First-principles data

formula, space group, method, shear modulus G [GPa], Young's modulus of elasticity [GPa]
Bi4O7, P-1, DFT-r2SCAN, 41, 105
CuLiS, F4̄3m, r2SCAN+rVV10, 46, 114
Cr₃CuS₅, Pna2₁, DFT-r2SCAN, 48, 123
AlNiNa₂O₄, Imma, DFT-r2SCAN, 105, 256
Sc₂Fe₂Ba₃P₂O₅, I4/mmm, DFT-r2SCAN, 55, 137
MnYC₂, Amm2, DFT-r2SCAN, 99, 242
MnLuAsTe, P4/nmm, r2SCAN+rVV10, 16, 43
MnCdCu₃AsO₆, C2, r2SCAN+U, 40, 110